Calculated properties

tetragonal MnO$_{2}$Zn (I4$_{1}$/amd, No. 141) by hybrid DFT (HSE06) -> V/N 10.3 A^3/atom
tetragonal Ba$_{2}$O$_{4}$Sn (P4/mmm, No. 123) by DFT (r2SCAN) -> total magnetic moment per atom 0.00 Bohr magnetons per atom
6H-CSi (P6$_{3}$mc, No. 186) by DFT (r2SCAN) -> density 3.22 g/cm^3, ΔE vs. competing phases -300 meV per atom, cohesive energy 6.44 eV/atom; vs measured: density 3.21 g/cm³ (6H), cohesive energy 6.34 eV per atom (6H)
tetragonal CrN$_{3}$Ti$_{2}$ (P4/nmm, No. 129) by DFT (r2SCAN) -> total magnetic moment per atom 0.00 Bohr magnetons per atom